DFT results

## Y₂Sc₃N₅ in C2/m, no. 12, neutral Y-on-Sc antisite (site 1 of 2), supercell size: 30 atoms, reference: pure elements
SevenNet-0 (machine-learned potential) results
defect formation energy: 0.57 eV

## fcc copper, neutral vacancy, supercell size: 27 atoms, reference: pure elements
PBE+D4 results
remark: doubtful: it includes the strain energy of another functional's geometry
defect formation energy: 1.24 eV
lab value: Cu (Fm-3m): vacancy formation energy 1.29 eV (activation enthalpy, monovacancy)

## TiGeSi in P2₁/c, no. 14
DFT (PBE) results
remark: doubtful: it includes the strain energy of another functional's geometry
heat of formation: -0.44 eV per atom

## CsRb5Au2Ge8 in Pmm2
MACE-MPA-0 (machine-learned potential) results
atomic volume: 34.6 Å^3/atom

## In₂TeSe in R3m, no. 160, two-dimensional (2D) nanosheet, 1-layer
HSE06@PBE results
calculated band gap: 1.75 eV

## L10 AuAg, (101) facet, 9.6 Å thick film
PW91 results
remark: doubtful: it includes the strain energy of another functional's geometry
E_surf: 0.74 J m-2

## rutile magnesium difluoride, (001) facet, 4.6 Å thick film
DFT (PBEsol) results
CBM depth below vacuum: 1.84 eV

## EuZn₃ in Fm3̄m, no. 225, (110) facet, 7.0 Å thick film
PW91 results
magnetization M: 1.79 Bohr magnetons per atom

## rutile germanium(IV) oxide in P4₂/mnm, no. 136
DFT (LDA) results
calculated band gap: 1.18 eV
lab value: band gap 4.68 eV (rutile)

## Si₄Ge₃C in P4̄3m, no. 215
PET-OMAD-S (machine-learned potential) results
Voigt–Reuss–Hill shear modulus: 49.37 GPa
Young's modulus (Voigt–Reuss–Hill average): 126.9 GPa
mixing energy relative to SiGe and SiC in the F4̄3m structure: 223.2 meV atom⁻¹
Poisson's ratio (Hill): 0.285
H_V (empirical estimate): 7.454 GPa
longitudinal sound velocity v_l (polycrystalline): 6.436 km s⁻¹

## Nb₂WMo₂ in Fmm2, no. 42
MACE-MPA-0 (machine-learned potential) results
atomic volume: 16.7 Å^3/atom

## CsSrBr₃ (cesium strontium bromide) in Pnma, no. 62, (100) facet, 8.4 Å thick film
DFT (LDA) results
remark: doubtful: it includes the strain energy of another functional's geometry
E_surf: 0.27 J m-2

## ZnInAlS4 in R3m, (11-20) surface, 4.0 Å film
DFT (PBE) results
E_surf: 0.23 J m-2

## W2SSe3 in P3m1, neutral Se vacancy (site 1 of 3), 24-atom cell
rev-vdW-DF2 results
avg. 1NN radial relaxation around the defect (+ outward, − inward): -0.066 Å
displacement d_max of the most displaced host atom: 0.080 Å

## ScInAl₂O₆ in R3, no. 146, neutral In-on-Al antisite (site 1 of 2), supercell size: 40 atoms, reference: pure elements
AM05 results
remark: doubtful: it includes the strain energy of another functional's geometry
defect formation energy: 4.21 eV

## Cs₅AgS₃ in P6̄2m, no. 189
DFT (PBE) results
atomic volume: 42.9 Å^3/atom

## WMo3Se4Te4 in Imm2, neutral F interstitial, 24-atom cell
rVV10 results
calculated occupied-unoccupied gap: 0.000 eV

## Mg₄In₈SbAs₃ in Cm, no. 8
WC results
heat of formation: -0.13 eV per atom

## α-NaFeO2 in R-3m, (11-20) surface, 9.2 Å film
DFT (r2SCAN) results
remark: not the ground state
highest spin magnetic moment among all atomic sites: 3.887 Bohr magnetons

## HfTiGe2Si2 in C2
MACE-MPA-0 (machine-learned potential) results
Voigt–Reuss–Hill shear modulus: 87.81 GPa
Young's modulus (Voigt–Reuss–Hill average): 217.9 GPa
Poisson's ratio (Hill): 0.241
longitudinal sound velocity v_l (polycrystalline): 5.894 km s⁻¹
polycrystalline transverse sound velocity: 3.445 km s⁻¹
Debye characteristic temperature from elastic data: 451.4 K

## wurtzite InP in P63mc, (10-10) surface, 14.4 Å film
hybrid DFT (HSE06) results
VBM depth below vacuum: 5.53 eV
lab value: InP (phase not stated): ionisation energy 5.69 eV (photothreshold)

## AgSe in F4̄3m, no. 216, neutral Se-on-Ag antisite, supercell of 32 atoms, under selenium-rich conditions
DFT (r2SCAN) results
defect formation energy: 0.22 eV

## LiGaS₂ (lithium gallium disulfide) in Pmn2₁, no. 31
DFT (PBEsol) results
lowest zone-center optical phonon frequency (negative if imaginary): 66.34 cm^-1

## Hf2V2GeSi in P4mm, Mo substituting for V, 1 in 8
optB86b-vdW results
remark: doubtful: it includes the strain energy of another functional's geometry
substitutional energy: 0.18 eV

## GaS (gallium monosulfide) in P6̄m2, no. 187, two-dimensional (2D) nanosheet, 1-layer
DFT (LDA) results
CBM effective mass: 0.55 m₀

## Cd₅ZnS₂Se₄ in P3m1, no. 156, neutral Se-on-S antisite (site 1 of 2), periodic cell with 36 atoms
PBE0@PBE results
calculated width of the largest electronic gap close to E_F: 2.232 eV

## BaTiO3 in Pmm2, C substituting for O (site 1 of 3), under +1.5% of biaxial strain in the (100) plane, 16.7% C
DFT (PBE) results
remark: doubtful: the moment doesn't fit the electron count, so bands are partly filled on this k-mesh
total spin moment m_s of the cell: 1.775 Bohr magnetons
highest spin magnetic moment among all atomic sites: 0.417 Bohr magnetons

## Y₂AlSi₂ in Immm, no. 71, (100) facet, 12.2 Å thick film
DFT (r2SCAN) results
workfunction: 3.57 eV

## Ru2Rh3Co3 in P3m1
DFT (LDA) results
DOS within ~0.4 eV of E_F: 1.256 states/eV per atom
spin polarization around the Fermi energy: -16.76 %
highest spin magnetic moment among all atomic sites: 1.833 Bohr magnetons

## Cd₃HgTe₄ in P4̄3m, no. 215
Stillinger-Weber (force field) results
atomic volume: 33.9 Å^3/atom

## rutile titanium(IV) oxide in P4₂/mnm, no. 136, (110) facet, 13.0 Å thick film
DFT (PBEsol) results
CBM depth below vacuum: 5.37 eV
lab value: TiO2 (rutile, P42/mnm): electron affinity 4 eV (single crystal, derived from Au barrier height, assuming effective mass 9 m0, Au Schottky barrier)

## GeHf₂O₆ in C222, no. 21
DFT (PBE) results
heat of formation: -2.72 eV per atom